Q: What does DFT-r2SCAN give for Ti4CN2 in Cmcm?
A: The free-carrier plasma frequency is 2.32 eV, the vF,rms is 2.86 ×10⁵ m/s, the ρ0 × λ is 27.8 ×10⁻¹⁶ Ω m², the minimum plasma energy ħω_p is 1.89 eV, the max. plasma freq. is 2.53 eV and the product of resistivity and electron mean free path along the most favourable axis is 22.0 ×10⁻¹⁶ Ω m².

Q: What does DFT-r2SCAN give for ErNiAl2 in Cmcm?
A: The EFG Vzz (Ni) is 2.90 ×10²¹ V/m², the EFG asymmetry (Ni) is 0.17, the absolute value of the nuclear quadrupole coupling constant of nickel is 11.4 MHz, the position of the highest-frequency peak in the nickel NQR spectrum is 5.72 MHz, the EFG Vzz (Al) is 2.13 ×10²¹ V/m² and the EFG asymmetry (Al) is 0.16.

Task: estimate the r2SCAN+rVV10 result for Ca2YbSbBr3 in P4/mmm.
Answer: electron density-of-states effective mass 0.83 m0, effective DOS Nc (T = 300 K) 1.9e+19 per cm³, energy separation to the next conduction band 0.00 eV, hole effective mass 26 m0, m*_DOS,h 19 m0 and effective DOS Nv (T = 300 K) 2.1e+21 per cm³

Task: estimate the DFT-r2SCAN result for CaEu(OH)2I2 in Cm.
Answer: magnetisation μ0M 0.46 T

Q: What does DFT-r2SCAN give for Au2SnSb in P4/mmm?
A: The real permittivity ε′ at 633 nm is -25 and the optical dielectric constant (imaginary part, 633 nm) is 26.

Q: What does DFT-r2SCAN give for Pd6Ag5Bi in Cmmm?
A: The EFG Vzz (Bi) is -19.7 ×10²¹ V/m², the EFG asymmetry (Bi) is 0.03, the absolute value of the nuclear quadrupole coupling constant of bismuth is 201 MHz and the position of the highest-frequency peak in the bismuth NQR spectrum is 33.5 MHz.

Task: estimate the DFT-r2SCAN result for LaNiCu2Ga in Imm2.
Answer: average volume of lanthanum atoms by Bader partitioning 21.3 Å3, average volume of nickel atoms by Bader partitioning 16.2 Å3, average volume of copper atoms by Bader partitioning 15.8 Å3 and average volume of gallium atoms by Bader partitioning 16.7 Å3

Q: What does DFT-r2SCAN give for PdCu4 in I4/m?
A: The elastic stiffness C11 is 222 GPa, the elastic stiffness C12 is 129 GPa, the elastic stiffness C13 is 152 GPa, the elastic stiffness C33 is 201 GPa, the elastic stiffness C44 is 80.1 GPa and the elastic stiffness C66 is 57.6 GPa.